crystal  space group  system  functional  result
PdCo3Si8  Cmmm  -  PBE  DOS near EF (about ±0.4 eV) 0.264 states/eV per atom
WMoN2  P3m1  (0001)-plane biaxial strain: +1.5%  WC  DOS near EF (about ±0.4 eV) 0.394 states/eV per atom
ZrMoTi2O8  C222  -  LAK  DOS near EF (about ±0.4 eV) 0.274 states/eV per atom; spin polarisation near the Fermi level 91.38 %; largest on-site spin moment 1.554 μ_B
Hf4CN3  Pmmm  at a pressure of 3 GPa  PBE  DOS near EF (about ±0.4 eV) 0.261 states/eV per atom